{"compound": "GaN (gallium nitride)", "space_group": "P6₃mc, hexagonal", "system": "B_Ga at the (0001) I1 stacking fault, in the q = 0 charge state", "method": "r2SCAN", "remark": "not checked against measurements", "E_seg at the site nearest the fault plane, negative for binding [eV]": -0.012, "Δγ per 1% of sites (dilute random solution estimate) [mJ/m²]": -0.6}
{"compound": "O interstitial in amorphous InGaZnO₄", "system": "at a site where it rests at charge 0 as a peroxide ion, with O bonded to Ga at 1.98 Å, Zn at 2.23 Å, In at 2.25 Å, and O bonded to Ga at 1.97 Å, Zn at 2.43 Å", "method": "HISS", "remark": "a learned potential made the glass; not checked against measurements, and a related check on crystals missed; a single hole may be bound too weakly; one site in one model", "(0/1-) charge transition level below the CBM [eV]": 1.63, "(1-/2-) charge transition level below the CBM [eV]": 1.96, "(0/1-) charge transition level above the VBM [eV]": 1.76, "(1-/2-) charge transition level above the VBM [eV]": 1.43}
{"compound": "product complex (PC) for the ligand exchange TaF₅(g) + Al(C₂H₅)₃(g) → Ta(C₂H₅)F₄(g) + Al(C₂H₅)₂F(g)", "system": "spin singlet", "method": "PW6B95-D3(BJ)//ωB97X-D3(BJ)", "remark": "not checked against measurements", "relative enthalpy ΔH at 298 K (isolated reactants taken as zero) [kJ/mol]": -178.8}
{"compound": "a-SiO₂ terminated by OH at an areal density of 4.1 nm⁻²", "system": "band of the O-H stretch of OH bonded to Si (2 modes per cell) at the reacting site before the step O-H* + Hf(NEtMe)4 → O-Hf(NEtMe)3* + HNEtMe, in-plane cell area of 1.5 nm²", "method": "r²SCAN+rVV10", "remark": "one small patch, and a learned potential made the glass", "d_avg of the bonds involved in the stretching mode [Å]": 0.959, "Cartesian IFC between the bonded atoms in the bond direction [eV/Å²]": 50.8}
{"compound": "H-covered Si(001)-2×1, strained by +3.0% in its plane", "system": "neutral Sn atom on Si's site, 2.51 nm² cell", "method": "r²SCAN+rVV10", "mean Sn-host bond distance (Sn in the 6th atomic layer) [Å]": 2.56, "mean length of the Sn atom's bonds to the host (in the ninth atomic layer) [Å]": 2.56}
{"compound": "reaction RuH2(PF3)4(g) + 1/8 chd(g) → Ru(s) + 4 PF3(g) + 3/4 CH4(g)", "system": "chd: 1,3-cyclohexadiene", "method": "ωB97M-V with measured sublimation enthalpies", "remark": "this method missed its lab check", "heat of reaction at 298 K (ΔH) [eV]": 1.15}
{"compound": "gas-phase EI fragmentation pathway ZrF₂Cl + e⁻ → ZrFCl + F⁺ + 2e⁻", "method": "B2GP-PLYP-D3(BJ)//ωB97X-D3(BJ)", "remark": "not checked against measurements", "thermochemical threshold Eth(0 K) [eV]": 24.27}
{"compound": "the 180° domain wall on (10-10) in wurtzite Al0.083In0.917N", "system": "the zigzag inversion boundary IDB*, one random arrangement of 216 sites", "method": "HSE06 on r²SCAN+rVV10 geometries", "remark": "not checked against measurements", "domain-wall energy [mJ/m²]": 216, "mean Eb for domain wall motion by one step, wall kept flat [mJ/m²]": 415}
{"compound": "gas-phase reaction [Mg(OtBu)2]2 → 2 Mg(OtBu)2", "method": "a collision-limit estimate on r²SCAN-D4//PBE0-D3(BJ)", "remark": "not checked against measurements", "maximum possible log10 k∞ at 200 °C, k∞ in s⁻¹": -13.7, "maximum possible log10 k∞ at 300 °C, k∞ in s⁻¹": -7.8, "maximum possible log10 k∞ at 400 °C, k∞ in s⁻¹": -3.7}
{"compound": "the gas-phase dissociative ionization e⁻ + Mo(PhEt)(CO) → Mo(CO)⁺ + PhEt + 2 e⁻", "system": "PhEt: ethylbenzene", "method": "r²SCAN-D4//ωB97X-D3(BJ)", "remark": "not checked against measurements", "thermochemical threshold Eth(0 K) [eV]": 9.20}
{"compound": "diamond (carbon)", "system": "As–Mg defect pair (As_C–Mg_C), ground-state configuration in each charge state", "method": "HSE06", "formation energy relative to the unstrained crystal at -1.5% hydrostatic volume strain, defect charge 0 [meV]": 820, "formation energy relative to the unstrained crystal at +1.5% hydrostatic volume strain, defect charge 0 [meV]": -804, "change in defect formation energy at -2% biaxial strain in the (001) plane, most favorable orientation, charge state 0 [meV]": 1922, "change in defect formation energy at +2% biaxial strain in the (001) plane, most favorable orientation, charge state 0 [meV]": -1889, "strain-induced shift in formation energy for the lowest-energy defect orientation, uniaxial stress along [110], -1% strain, q = 0 [meV]": 321, "strain-induced shift in formation energy for the lowest-energy defect orientation, uniaxial stress along [110], +1% strain, q = 0 [meV]": -619}
{"compound": "the gas-phase protolysis AlF3 + HCOOH → Al(HCOO)F2 + HF", "method": "r²SCAN-D4//ωB97X-D3(BJ)", "enthalpy of reaction at 298 K [kJ/mol]": -36.7}
{"compound": "gas-phase dissociative electron attachment e⁻ + dmap → (CH3)2NCH2CHO + CH3⁻", "system": "parent molecule: 1-dimethylamino-2-propoxyl radical", "method": "B2GP-PLYP-D3(BJ)//ωB97X-D3(BJ)", "remark": "not checked against measurements", "thermochemical threshold Eth(0 K) [eV]": 0.31}
{"compound": "the gas-phase oxygen transfer Ir(acac) + N2O → IrO(acac) + N2", "system": "acac: acetylacetonate", "method": "transition-state theory with Eckart tunneling on r²SCAN-D4//ωB97X-D3(BJ)", "remark": "the same calculation in ωB97M-V missed its lab check on rates; in ωB97M-V at 300 °C it's limited by collisions, so only an upper bound; needs a change of spin, so may be far slower; overstated, as the saddle lies below the reactants; strong spin-orbit coupling is left out", "singlet-channel log₁₀[k∞(100 °C)/(cm³ molecule⁻¹ s⁻¹)]": -9.4, "singlet-channel log₁₀[k∞(200 °C)/(cm³ molecule⁻¹ s⁻¹)]": -9.4, "singlet-channel log₁₀[k∞(300 °C)/(cm³ molecule⁻¹ s⁻¹)]": -9.4, "singlet-channel log₁₀[k∞(400 °C)/(cm³ molecule⁻¹ s⁻¹)]": -9.3}
{"compound": "MgO (magnesium oxide)", "system": "B–vacancy defect pair (B_Mg–V_O), charge +3, Cs symmetry, local vibrational mode: the highest of 4, mainly a stretch of O-B", "method": "RPBE at r²SCAN's lattice", "remark": "its lab check passed, but had no case like this", "wave number within the harmonic approximation [1/cm]": 1153}
{"compound": "solid Zn(acac)2(py)", "system": "molecular crystal, space group P21/c, 4 formula units per primitive cell", "method": "rev-vdW-DF2", "density ρ [g/cm3]": 1.531, "unique-axis lattice constant [Å]": 27.045}
{"compound": "dimerized Ge(100)-(2×1) with one terminal Ge-H bond per dimer atom", "system": "etch step (*Ge)GeF3 + HCl(g) → *GeH + GeClF3(g) (HCl breaking the last Ge-Ge back bond; once the site has reacted with 2 HF), simulation cell of 1.28 nm²", "method": "HSE06-D3(BJ)//r²SCAN+rVV10", "remark": "its k-points omit Γ, so the gap may be too wide", "theoretical energy gap Eg of the thin slab with its surface states prior to the reaction [eV]": 1.85, "highest occupied level of the slab relative to the vacuum level before reaction [eV]": -5.67, "E_LUMO − E_vac of the slab before reaction [eV]": -3.82}
{"compound": "indium zinc oxide (amorphous, 2 In per 1 Zn)", "system": "O atom (bonded to 2 In and 2 Zn; 3.80 Å from the defect) at interstitial H (charge -1; as a hydroxyl; nearest metals Zn at 2.5 Å, Zn at 2.6 Å, In at 2.6 Å, In at 2.6 Å and In at 2.8 Å)", "method": "r2SCAN", "remark": "such values missed their lab check; a learned potential made the glass; it may ionize in a larger cell; metals trap two of the electrons, and in HSE06 such forms are almost never as stable as charge +1; includes a lasting rearrangement of the glass", "¹⁷O quadrupolar coupling constant C_Q [MHz]": -2.92, "asymmetry parameter η of the electric field gradient tensor": 0.77}
{"compound": "SrAg", "space_group": "Pnma", "system": "r2SCAN structure, axes b < c < a", "method": "r²SCAN+SOC", "average Fermi velocity [×10⁵ m/s]": 5.33}
{"compound": "dissociation of RhCl(CO)₂* into RhCl(CO)* and CO* on the Rh(111) surface precovered with CO at 7.9 nm⁻²", "system": "in-plane cell area 1.01 nm²", "method": "harmonic transition-state theory on rev-vdW-DF2", "remark": "this method missed its lab check on clean surfaces' barriers; any barrier to entering the layer is left out; may be too fast, as any rise to the separated fragments isn't counted", "log10 of the reactive uptake coefficient at 300 °C, excluding site blocking by the layer": 0.0}
{"compound": "CHF3 adsorbed on bare α-Al2O3(0001)", "system": "coverage 0.73 per nm², intact", "method": "r²SCAN+rVV10", "total Bader charge summed over the adsorbate atoms, net of nuclear charge [e]": -0.03, "adsorption-induced change in vacuum level, ΔE_vac [eV]": -0.07}
{"compound": "Al(CH₃)ClF* → AlClF* + CH₃* on Al/Rh-terminated RhAl(110)", "method": "RPBE//rev-vdW-DF2", "remark": "this method puts whole depositions too far uphill", "ΔE_rxn (species adsorbed separately) [eV]": 0.14}
{"compound": "a-HfO₂ with an OH site density of 6.7 sites/nm²", "system": "bis(cyclopentadienyl)dimethylhafnium adsorbed, A = 1.19 nm² per cell", "method": "rev-vdW-DF2//r²SCAN+rVV10", "remark": "not checked against measurements; one patch of a glass that a learned potential made", "adsorption energy of the intact molecule, negative when bound [eV]": -1.01}
{"compound": "N(CH₃)₂* on Al/Co-terminated CoAl(110)", "system": "in-plane cell area 0.91 nm²", "method": "rev-vdW-DF2", "remark": "the surface itself rearranges; at best metastable in rev-vdW-DF2; a forced packing, past saturation; lies above a mixture of thinner and denser layers in rev-vdW-DF2", "electron work function at a surface coverage of 7.7 nm⁻² [eV]": 3.31, "mean atoms-in-molecules (Bader) net charge per adsorbate at 7.7 per square nanometre [e]": -0.71}
{"compound": "O interstitial in amorphous In-Zn-O (In:Zn = 5:1)", "system": "at a site where it rests at charge 0 as a peroxide ion, with O bonded to In at 2.19 Å, In at 2.26 Å, In at 2.37 Å, and O bonded to In at 2.18 Å, Zn at 2.20 Å, In at 2.23 Å, Fermi level at the conduction band minimum, against ½O2", "method": "HSE06", "remark": "a learned potential made the glass; not checked against measurements, and a related check on crystals missed; a single hole may be bound too weakly; one site in one model; a lower form of another sort isn't counted", "defect formation energy, q = -1 [eV]": 0.56}
{"compound": "zinc-blende GeSi", "system": "F–H defect pair (Fᵢ–Hᵢ), an ordered alloy, charge 0, C3v symmetry, local vibrational mode: the highest of 5, mainly a stretch of Ge-H", "method": "r2SCAN", "remark": "rough, as the stretch pulls hard on its neighbours", "wave number within the harmonic approximation [1/cm]": 1986, "harmonic wavenumber for a supercell of 64 lattice sites with single-k-point sampling [1/cm]": 1988, "harmonic vibrational frequency of the deuterated defect (H → D) [1/cm]": 1410}
{"compound": "heavily P-doped 4H-SiC (P6_3mc) with 2.08% substitution on the Si sublattice (1.0×10²¹ cm⁻³)", "system": "neutral impurity under periodic boundary conditions, cubic-like (k) site surrounded by 4 C, site-symmetry group 3m, cell held at the undoped r2SCAN lattice, without spin-orbit coupling", "method": "TASK on r²SCAN geometries", "remark": "not checked against measurements; another form is close in energy, and other methods may prefer it", "rigid-band EF − E_CBM of the pure host at equal electron concentration [eV]": 0.380, "D(EF) for rigid bands of the pure host at matched electron density [per eV per cm³]": 6.1e+21}
{"compound": "β-ZrF₄ (1̄11) surface", "system": "reaction Zr* + 4 F* + 2 HBr(g) → Zr vacancy + ZrF2Br2(g) + 2 HF(g) at a top Zr atom (originally bonded to 6 F), surface area of 1.80 nm² per cell", "method": "RPBE//r²SCAN+rVV10", "remark": "r2SCAN+rVV10 missed its lab check on which materials etch", "overall reaction energy per removed atom [eV]": 0.99}
{"compound": "Al(dmap)Cl2 adsorbed on Al/Ni-terminated NiAl(110)", "system": "dmap: 1-dimethylamino-2-propoxide", "method": "optB88-vdW//rev-vdW-DF2", "remark": "the same calculation in rev-vdW-DF2 missed its lab check; an adsorbate has partly split", "energy of adsorption (negative = exothermic) [eV]": -1.85, "formation energy (against Al(s), CH4(g), H2O(g), NH3(g), HCl(g) and H2(g)) [eV]": -1.72}
{"compound": "otherwise H-passivated 4H-SiC(0001̄) surface with bilayer-high steps", "system": "reaction Br* + H* → HBr(g) (recombinative desorption) at an atom of a step's edge and the lower terrace's nearest (Si-Br and C-H), A = 2.62 nm² per surface cell", "method": "transition-state theory on RPBE//r²SCAN+rVV10", "remark": "r2SCAN+rVV10 missed its lab check on barriers; a spin crossing wasn't calculated; the products lie above the transition state", "log10(k/s⁻¹) at 1100 °C": 1.7, "log10(k/s⁻¹) at 1350 °C": 3.8, "log10(k/s⁻¹) at 1600 °C": 5.3}
{"compound": "bare (110) face of tungsten", "system": "tris(tert-butoxy)(hydroxy)silane adsorbed, A = 1.13 nm² per cell", "method": "transition-state theory on r²SCAN+rVV10", "remark": "crowded by its periodic images; the adsorbed molecule has a nearly broken bond", "Ea(molecular desorption, 250 °C) in the Arrhenius rate law [eV]": 2.09, "log₁₀ of the Arrhenius prefactor for desorption of the intact molecule, in s⁻¹, at 250 °C": 20.9, "lg(k_des/s⁻¹), molecular desorption, T = 150 °C": -3.9, "lg(k_des/s⁻¹), molecular desorption, T = 250 °C": 0.8, "lg(k_des/s⁻¹), molecular desorption, T = 350 °C": 4.0, "lg(k_des/s⁻¹), molecular desorption, T = 450 °C": 6.3}
{"compound": "two-atom system of uncharged Sb and W in free space", "system": "best candidate found for the electronic ground state", "method": "scalar-relativistic r²SCAN", "relative energy E_rel of the second-lowest vs. the lowest electronic configuration found at 1.8 Å [eV]": 0.37, "relative energy E_rel of the second-lowest vs. the lowest electronic configuration found at 2 Å [eV]": 0.94}